Computed values

At the LDA level, RuV15 (Pm-3m, no. 221) shows an average DOS within approximately ±0.4 eV of the Fermi level of 1.470 states/eV per atom.
At the r²SCAN+rVV10 level, N at the O position (N_{O}) (site 1 of 3) in Mn3TeO8 (C2/m, no. 12) (x_N = 12.5%) (remark: not the ground state) shows an average DOS within approximately ±0.4 eV of the Fermi level of 0.114 states/eV per atom, a spin polarization ratio near the Fermi energy of 91.15 %, a total spin moment per cell of 10 μ_B and a maximum site-projected spin moment of 3.294 μ_B.
At the optB88-vdW level, Al3MoNbTi3 (P4mm, no. 99) shows an average DOS within approximately ±0.4 eV of the Fermi level of 1.009 states/eV per atom.
At the GGA-PBEsol level, the neutral Ge self-interstitial (Ge_{i}) in SnGe (R3m, no. 160) (supercell of 32 atoms) shows an average DOS within approximately ±0.4 eV of the Fermi level of 0.190 states/eV per atom.
According to LDA, a neutral Pd-on-Cd antisite in CaPdCd (Pnma) (24-atom cell) has an average DOS within approximately ±0.4 eV of the Fermi level of 0.409 states/eV per atom.
According to MS0, phi-In2Ag (remark: doubtful) has an average DOS within approximately ±0.4 eV of the Fermi level of 0.348 states/eV per atom.
According to r²SCAN, O at the N position (O_{N}) (site 2 of 2) in beta-Ta2N (site fraction 1/9) has an average DOS within approximately ±0.4 eV of the Fermi level of 0.404 states/eV per atom.
At the rVV10 level, Bi substituting for Zr (site 2 of 3) in Zr3S2Te4 (P3m1) (1 in 12) shows an average DOS within approximately ±0.4 eV of the Fermi level of 0.296 states/eV per atom.
According to GGA-PBEsol, Fe at the Pt position (Fe_{Pt}) in In6Pt (P4/mmm, no. 123) (site fraction 1/4) has an average DOS within approximately ±0.4 eV of the Fermi level of 0.513 states/eV per atom, a spin polarization ratio near the Fermi energy of -7.05 %, a total spin moment per cell of 1.981 μ_B and a maximum site-projected spin moment of 2.017 μ_B.
At the HSE level, Ti2CoSi2 (P4/mbm, no. 127) shows an average DOS within approximately ±0.4 eV of the Fermi level of 0.297 states/eV per atom.
According to HSE12s, Li substituting for Mg (site 2 of 3) in Ba2Mg4InGa3 (P-4m2) (1 in 16) has an average DOS within approximately ±0.4 eV of the Fermi level of 0.563 states/eV per atom.
According to r²SCAN, Sn3Mg4Ba2Sb (P-4m2, no. 115) (remark: doubtful) has an average DOS within approximately ±0.4 eV of the Fermi level of 0.218 states/eV per atom.
According to r²SCAN, Zn at the Au position (Zn_{Au}) (next to 9 Au and 3 Cu) in CuAu5 (P-62m, no. 189) (site fraction 1/30) (remark: doubtful: the average over energy may be far from the value at the Fermi level itself, and can even change the other way) has an average DOS within approximately ±0.4 eV of the Fermi level of 0.302 states/eV per atom.
According to r²SCAN, the neutral Si self-interstitial (Si_{i}) in Rh4SrSi3 (P4/mmm, no. 123) (supercell of 32 atoms) has an average DOS within approximately ±0.4 eV of the Fermi level of 0.320 states/eV per atom.
At the LDA level, a neutral H interstitial defect (H_{i}) in SnY2C (R-3m, no. 166) (supercell of 28 atoms) shows an average DOS within approximately ±0.4 eV of the Fermi level of 0.341 states/eV per atom.
According to rMS-RPBEl, La8SbPTe6 (C2/m, no. 12) has an average DOS within approximately ±0.4 eV of the Fermi level of 0.529 states/eV per atom.
According to HSE03, Se substituting for N in Hf4ZnN2S (P-6m2) (1 in 8) has an average DOS within approximately ±0.4 eV of the Fermi level of 0.294 states/eV per atom.
At the HSE level, Ga6AuLa (P4/mmm, no. 123) shows an average DOS within approximately ±0.4 eV of the Fermi level of 0.203 states/eV per atom.
At the r²SCAN level, Cd at the Al position (Cd_{Al}) (site 1 of 5) in Al10MoW (P312, no. 149) (site fraction 1/30) shows an average DOS within approximately ±0.4 eV of the Fermi level of 0.203 states/eV per atom.
At the HSE level, Pb at the Sn position (Pb_{Sn}) in SnRhZr (P-62c, no. 190) (site fraction 1/12) shows an average DOS within approximately ±0.4 eV of the Fermi level of 0.271 states/eV per atom.
According to HSE, As at the Si position (As_{Si}) in Mn5Si3-type Nb5Si3 (site fraction 1/12) has an average DOS within approximately ±0.4 eV of the Fermi level of 0.412 states/eV per atom.
According to r²SCAN, a neutral La-site vacancy (V_{La}) in Ir4NbLa2Ge3 (P-4m2, no. 115) (supercell of 30 atoms) has an average DOS within approximately ±0.4 eV of the Fermi level of 0.593 states/eV per atom.
According to PBEsol+SOC, Fe2ScGeC (Cmcm, no. 63) has an average DOS within approximately ±0.4 eV of the Fermi level of 0.765 states/eV per atom, a maximum site-projected spin moment of 0.769 μ_B and a magnitude of the largest atomic orbital magnetic moment of 0.051 μ_B.
At the GGA-PBEsol level, Na substituting for Ca in Ca2FePbO6 (P21/c) (1 in 8) (remark: not the ground state; doubtful: the cell isn't fully relaxed) shows an average DOS within approximately ±0.4 eV of the Fermi level of 0.325 states/eV per atom, a spin polarization ratio near the Fermi energy of -54.07 %, a total spin moment per cell of 10.19 μ_B and a maximum site-projected spin moment of 2.081 μ_B.
According to LDA, SrMgCu2Si2 (P-3m1) has an average DOS within approximately ±0.4 eV of the Fermi level of 0.387 states/eV per atom.
According to r²SCAN+SOC, AgPd3Ca2As4 (P-4m2, no. 115) has an average DOS within approximately ±0.4 eV of the Fermi level of 0.340 states/eV per atom.
At the r²SCAN level, Ga substituting for Cu (site 1 of 2) in Cu3Al (Pmmn) (1 in 24) shows an average DOS within approximately ±0.4 eV of the Fermi level of 0.287 states/eV per atom.
At the GGA-PBEsol level, Ge at the Al position (Ge_{Al}) (2-fold site) in Al3Rh (P4_2/mnm, no. 136) (site fraction 1/24) shows an average DOS within approximately ±0.4 eV of the Fermi level of 0.237 states/eV per atom.
According to LDA, Rh at the Fe position (Rh_{Fe}) in Heusler GaCo2Fe (site fraction 1/8) has an average DOS within approximately ±0.4 eV of the Fermi level of 0.750 states/eV per atom, a spin polarization ratio near the Fermi energy of -33.89 %, a total spin moment per cell of 36.93 μ_B and a maximum site-projected spin moment of 2.636 μ_B.
At the GGA-PBEsol level, Zr3Ti5PN7 (C2) (far pair) shows an average DOS within approximately ±0.4 eV of the Fermi level of 0.417 states/eV per atom.
According to PBEsol+U, Pu2O3 (P-3m1) (remark: doubtful) has an average DOS within approximately ±0.4 eV of the Fermi level of 0.741 states/eV per atom and a spin polarization ratio near the Fermi energy of 100 %.
According to vdW-DF3-opt1, Hg at the Cd position (Hg_{Cd}) (3-fold site) in Cd4NaAs3 (R-3m, no. 166) (site fraction 1/16) has an average DOS within approximately ±0.4 eV of the Fermi level of 0.091 states/eV per atom.